compound & space group & system & functional & result \\
\hline
tetragonal ZnAl₂SnP₄ & I4̄ & temperature: 300, mass of: Al, mass: 69.7 & Boltzmann equation in r2SCAN+rVV10, with Al's mass set to 69.7 & coherence fraction κ_C/(κ_P + κ_C) at room temperature from r2SCAN BTE calculations with one element's mass modified 0.16 %; Γ_4ph/Γ_total of heat-carrying phonons at room temperature (r2SCAN, BTE, mass of one element changed) 11.4 %; phonon mean free path at 50% cumulative lattice thermal conductivity at room temperature (BTE, r2SCAN, one element's mass changed) 496.3 nm; κ_ph,a (300 K, r2SCAN BTE, modified mass for one atomic species) 44.83 W/m-K; r2SCAN lattice thermal conductivity κ_lat in the b direction at room temperature from the Boltzmann transport equation with one element's mass altered 44.83 W/m-K; κ_ph ∥ c (300 K, phonon BTE, DFT-r2SCAN, modified mass for one element) 42.61 W/m-K \\
Sc3O4 & Pm-3m & - & r²SCAN & density 4.11 g/cm³; formation energy ΔE_cp relative to the most competing phases 210 meV per atom; atomization energy per atom 6.81 eV/atom; total DOS at the Fermi energy 0.19 per eV per atom \\
monoclinic Mg₂AlTi₉N₁₂ & P2/m & - & r2SCAN, from the optical spectrum & plasma frequency ω_p of the free electrons 4.21 eV \\
monoclinic Ti₇Pd₉Sb₉ & C2 & - & r²SCAN & cell volume per atom 21.0 Å^3/atom \\
Ni3PdZn4 & P4/mmm & - & r²SCAN & cell volume per atom 12.2 Å^3/atom \\
tetragonal PdCu₃Be₄ & I4/mmm & - & revTPSS & magnetic moment per atom 0.00 Bohr magnetons per atom \\
YBiTe3 & Fddd & (001) surface & r²SCAN & surface formation energy 0.20 J m⁻² \\
orthorhombic Ba₉Cd₄Sb₈Te & Pbam & temperature: 300 & Boltzmann equation in r2SCAN+rVV10 & r2SCAN+vdW average phonon linewidth-to-frequency ratio at room temperature 5.1 % \\